Crystal & System & Method & Remark & Activation barrier from the adsorbed reactant [eV] \\
\hline
Ir(acac)(CO)₂* → Ir(CO)₂* + acac* on Ir(211)/CO (7.7 CO per nm²) & 1.82 nm² cell, acac: acetylacetonate & r2SCAN+rVV10//rev-vdW-DF2 & the same calculation in rev-vdW-DF2 missed its lab check on clean surfaces' barriers; an adsorbed state may be short-lived; it may split as it lands & 0.26 \\